Simulation summary

gallium(III) nitride, Fe substituting for Ga paired with Ca substituting for Ga, charge -1, spin 5/2, about Cs symmetry, nucleus: Ga with 4 N at 1.94 to 1.96 Å, 3.19 Å from the atom with the most spin, mean of 2 alike | hybrid DFT (HSE06) (remark: the isotropic part lacks core polarization) | principal value of A(⁶⁹Ga) closest to zero: 4.62 MHz | middle principal value of A(⁶⁹Ga) by magnitude: 5.43 MHz | gallium-69 hyperfine parameter along the principal axis of strongest coupling: 7.75 MHz